Simulation summary

At the r²SCAN and r²SCAN+rVV10 level, hexagonal BaNaP in P6̄2m shows a wavenumber of the highest-lying longitudinal polar phonon of 262 cm-1.
At the r²SCAN level, GaO in P41212 shows a wavenumber of the highest-lying longitudinal polar phonon of 774 cm-1.
At the r²SCAN level, SiO2 in C222 shows a wavenumber of the highest-lying longitudinal polar phonon of 1277 cm-1.
According to r²SCAN, orthorhombic BaN₂O₂Si₂ in Cmc2₁ has a wavenumber of the highest-lying longitudinal polar phonon of 1087 cm-1.
According to r²SCAN and r²SCAN+rVV10, orthorhombic BaCaMgSb₂ in Cmc2₁ has a wavenumber of the highest-lying longitudinal polar phonon of 272 cm-1.
According to r²SCAN, BaSnTeO6 in P312 has a wavenumber of the highest-lying longitudinal polar phonon of 694 cm-1.
At the r²SCAN and r²SCAN+rVV10 level, orthorhombic AuRbS in Cmcm shows a wavenumber of the highest-lying longitudinal polar phonon of 345 cm-1.
At the r²SCAN+U and HSE06 level, rhombohedral nickel stannate in R3̄ shows a wavenumber of the highest-lying longitudinal polar phonon of 665 cm-1.
According to r²SCAN and r²SCAN+rVV10, trigonal ordered MoSe₁.₅S₀.₅ in P3m1 has a wavenumber of the highest-lying longitudinal polar phonon of 438 cm-1.
According to r²SCAN and r²SCAN+rVV10, orthorhombic Hg₂MgS₃ in Cmc2₁ has a wavenumber of the highest-lying longitudinal polar phonon of 379 cm-1.
According to r²SCAN and r²SCAN+rVV10, monoclinic FGeO₃P in P2₁/c has a wavenumber of the highest-lying longitudinal polar phonon of 1217 cm-1.
At the r²SCAN and r²SCAN+rVV10 level, monoclinic Bi₂ClInS₄ in C2/m shows a wavenumber of the highest-lying longitudinal polar phonon of 295 cm-1.
According to r²SCAN+U and HSE06, monoclinic MgO₆VY₂ in P2₁/c has a wavenumber of the highest-lying longitudinal polar phonon of 752 cm-1.
According to r²SCAN, orthorhombic BiCuO₂ in Immm has a wavenumber of the highest-lying longitudinal polar phonon of 692 cm-1.
According to r²SCAN, orthorhombic K₃LiO₇P₂ in C222₁ has a wavenumber of the highest-lying longitudinal polar phonon of 1181 cm-1.
According to r²SCAN, rhombohedral Ba₉O₂₄Sc₂Si₆ in R3̄ has a wavenumber of the highest-lying longitudinal polar phonon of 1061 cm-1.
According to r²SCAN, orthorhombic ClHoO₃Se in Pnma has a wavenumber of the highest-lying longitudinal polar phonon of 910 cm-1.
At the r²SCAN+U and HSE06 level, trigonal Cr₂Ga₄O₉ in P3̄c1 shows a wavenumber of the highest-lying longitudinal polar phonon of 730 cm-1.
At the r²SCAN level, CaTiF6 in Fm-3m (remark: has imaginary modes) shows a wavenumber of the highest-lying longitudinal polar phonon of 703 cm-1.
At the r²SCAN and r²SCAN+rVV10 level, orthorhombic NSbSr₄Te in Cmcm shows a wavenumber of the highest-lying longitudinal polar phonon of 387 cm-1.
At the r²SCAN and r²SCAN+rVV10 level, rhombohedral ordered In₀.₅Al₀.₅Sb in R3m shows a wavenumber of the highest-lying longitudinal polar phonon of 323 cm-1.
At the r²SCAN+rVV10 and HSE06 level, monoclinic FeKSe₂ in C2/c shows a wavenumber of the highest-lying longitudinal polar phonon of 303 cm-1.
At the r²SCAN and r²SCAN+rVV10 level, tetragonal Al₂Te₅ in I4/m shows a wavenumber of the highest-lying longitudinal polar phonon of 335 cm-1.
According to r²SCAN, monoclinic N₂O₁₁Sr₂Ti₆ in Cm has a wavenumber of the highest-lying longitudinal polar phonon of 1039 cm-1.